Computed values

Ge₃N₈PbSi₂ (R-3m) | PBEsol | elastic tensor component C13: 99.05 GPa | elastic tensor component C33: 477.1 GPa | elastic tensor component C44: 147.1 GPa | Hill-averaged Poisson ratio: 0.219 | polycrystalline longitudinal sound velocity: 7.973 km s⁻¹ | polycrystalline shear wave velocity: 4.784 km s⁻¹
4H-S₂Sn, at 6 GPa | r²SCAN+D3(BJ) | V/N: 20 Å³ per atom
C₄HfNbTa₂ (P4/mmm) | SevenNet-l3i5 (machine-learned potential) | lowest Γ-point phonon frequency excluding acoustic modes (imaginary reported as negative): 94.02 1/cm
AlAs₃In₄N₂ (R3m) | PBEsol | V/N: 21 Å³ per atom
AlH₃Na₃Sb₃Sc₂ (R3) | r²SCAN+SOC | direction-averaged hole mass m_h (harmonic mean): 0.842 m_e
F₇InSc₂ (Cmmm) | PBEsol | formation energy from the elements: -3.5 eV per atom
HfSeTe (C2/m), at 4 GPa | HSE06+D3(BJ) | mean density of states in a window of roughly ±0.2 eV centred on E_F: 0.095 states/eV per atom
AgCd₂InS₄ (I-42m), -1.5% biaxial strain in the (001) plane | HLE16 | calculated E_g (direct): 2.204 eV
CsLuInF7 (Amm2) | SevenNet-0 (machine-learned potential) | modulus of rigidity (Hill average): 32.98 GPa | VRH Young's modulus: 85.86 GPa | Hill-averaged Poisson ratio: 0.302 | polycrystalline longitudinal sound velocity: 4.601 km s⁻¹ | polycrystalline shear wave velocity: 2.451 km s⁻¹ | θ_D from the mean sound velocity: 318.3 K
In4AlSb5 (I-4m2) | r2SCAN (remark: without LO-TO splitting) | highest optical phonon frequency at Γ: 306 1/cm
Co₇Ir (Fm-3m) | HISS | lowest Γ-point phonon frequency excluding acoustic modes (imaginary reported as negative): 64.41 1/cm
PtSi (Cmcm) | WC | mean density of states in a window of roughly ±0.2 eV centred on E_F: 0.340 states/eV per atom | average electron speed at the Fermi level: 5.244 10⁵ m/s